* strontium orthophosphate [Cmce]: DFT-HSE06 calculated minimum direct band gap 6.45 eV, bandgap calculated with spin–orbit coupling (SOC) 6.45 eV
* Y6Sb2As3Te [C2/m]: r2SCAN+rVV10 real part of the dielectric function at 633 nm 9.6, imaginary part of the dielectric function at 633 nm 9.1
* La₃O₃Se [R3̄]: DFT-r2SCAN Se 4p electron count per atom (filled states) 4.6, mean energy of the filled selenium 4p states measured from the valence band edge -3.67 eV
* LiNbO3 [Pbcm]: DFT-r2SCAN Nb 4d electron count per atom (filled states) 2.5, mean energy of the filled niobium 4d states measured from the valence band edge -3.37 eV, O 2p electron count per atom (filled states) 4.9, mean energy of the filled oxygen 2p states measured from the valence band edge -1.91 eV
* Ca₆Mg₃Ag intermetallic [P2₁/m]: DFT-r2SCAN average Ca Bader charge 1.16 e, average Mg Bader charge -1.59 e, average Ag Bader charge -2.21 e
* ordered In₀.₇₅Ga₀.₂₅ [P4/mmm]: DFT-r2SCAN In 5s electron count per atom (filled states) 1.3, DOS-weighted average of E − EF over occupied In 5s states -4.55 eV, In 5p electron count per atom (filled states) 1.7, DOS-weighted average of E − EF over occupied In 5p states -3.79 eV, Ga 4s electron count per atom (filled states) 1.4, DOS-weighted average of E − EF over occupied Ga 4s states -4.99 eV
* Cs2Mg3ScF12 [R-3m]: DFT-r2SCAN Cs 5p electron count per atom (filled states) 6.0, DOS-weighted average of E − EF over occupied Cs 5p states -4.44 eV, Sc 3d electron count per atom (filled states) 1.0, DOS-weighted average of E − EF over occupied Sc 3d states -2.07 eV, F 2p electron count per atom (filled states) 5.7, DOS-weighted average of E − EF over occupied F 2p states -1.29 eV
* CaAu₄ZnIn₂ intermetallic [R3̄m]: DFT-r2SCAN Au 5d electron count per atom (filled states) 9.7, DOS-weighted average of E − EF over occupied Au 5d states -4.82 eV, Zn 3d electron count per atom (filled states) 10, DOS-weighted average of E − EF over occupied Zn 3d states -7.82 eV, In 5s electron count per atom (filled states) 1.5, DOS-weighted average of E − EF over occupied In 5s states -5.75 eV
* barium ethanedioate [P1̄]: DFT-r2SCAN effective hole mass 21° away from the [101̄] direction 1.5 mₑ, hole effective mass at 18° from the normal to the ac plane 5.7 mₑ, effective hole mass 19° away from the [11̄1] direction 14 mₑ
* Hf₂Co₁₇ intermetallic [R3̄m]: DFT-r2SCAN Fermi-level density of states 0.70 per eV per atom
* potassium indium oxide K₆InO₄ [P6₃mc]: DFT-r2SCAN reflectance dip wavelength 680 nm, reflectance at the dip minimum 1 %
* barium copper iridium oxide Ba₄CuIr₂O₉ [P1]: DFT-r2SCAN volume per atom 15.3 Å3/atom
* potassium cobalt bromide K₃Co₂Br₈ [R3̄m]: r2SCAN+U+rVV10 volume per atom 32.0 Å3/atom
* Ba₂Au₃Ga₄Sn intermetallic [P4̄m2]: DFT-r2SCAN G 24.8 GPa, E 66.0 GPa, lateral contraction ratio ν 0.33, mass density 8.94 g/cm3, modulus of hydrostatic compression 65.0 GPa, universal elastic anisotropy index 0.21
* chromium nickel nitride Cr₃NiN [P2₁/m]: DFT-r2SCAN maximum sphere-projected spin moment 2.43 μ_B, energy by which the best altermagnetic configuration is favored over the best non-altermagnetic one -118 meV per magnetic atom
* Ca₄Cd₃In intermetallic [I4/mmm]: DFT-r2SCAN formation energy -0.44 eV atom⁻¹